Computed values

Formula; Case; Functional; Remark; Result
a-InGaZnO₄; "Ga atom (bonded to 4 O; 3.04 Å from the defect) at an O vacancy holding two H (charge 0; as two H on metals; the missing O was bonded to 1 Ga and 3 Zn; nearest metals Zn at 1.7 Å, Zn at 1.9 Å, Zn at 2.5 Å, Ga at 3.1 Å and In at 3.4 Å)"; r2SCAN; "such values missed their lab check; a learned potential made the glass; the sign means little, as η is near 1"; "⁷¹Ga QCC (C_Q) -18.0 MHz; EFG asymmetry parameter η 0.99"
amorphous oxide with a metal composition of In:Ga:Zn = 2:1:1; "Ga atom (bonded to 4 O; 3.68 Å from the defect) at interstitial H (charge -1; as H on metal; nearest metals Ga at 1.6 Å, In at 2.1 Å, Ga at 2.9 Å, Ga at 3.3 Å and Ga at 3.7 Å)"; r2SCAN; "such values missed their lab check; a learned potential made the glass; usually not the lowest form at this charge; includes a lasting rearrangement of the glass; the sign means little, as η is near 1"; "⁷¹Ga QCC (C_Q) -13.9 MHz; EFG asymmetry parameter η 0.97"
amorphous Ga-Zn oxide (Ga:Zn = 1:1); "Ga atom (bonded to 4 O; 3.50 Å from the defect) at an O vacancy holding one H (charge -1; as H on metal; the missing O was bonded to 1 Ga and 3 Zn; nearest metals Ga at 1.5 Å, Zn at 1.7 Å, Zn at 1.8 Å, Zn at 2.0 Å and Ga at 3.3 Å)"; HSE06 on r2SCAN geometries; "such values missed their lab check; a learned potential made the glass; metals trap two of the electrons, and in HSE06 such forms are almost never as stable as charge +1"; ⁷¹Ga QCC (C_Q) 13.7 MHz
amorphous oxide with a metal composition of In:Ga:Zn = 1:3:2; Ga atom (bonded to 4 O at 1.83 to 1.86 Å) (the higher in coupling of 2 such), defect-free, quenched sample 2; LAK on r2SCAN geometries; "such values missed their lab check; a learned potential made the glass"; ⁷¹Ga QCC (C_Q) 19.6 MHz